{"formula": "Mg1.75Ni0.25V2O7", "sg": "P21/c, monoclinic", "case": "substitutionally disordered alloy", "xc": "r²SCAN+U", "mixing enthalpy [meV per atom]": 0.1, "alloy interaction parameter [eV per shared site]": 0.003, "volumetric mass density [g/cm^3]": 3.51, "unit-cell volume increase over the Vegard value [%]": 0.0}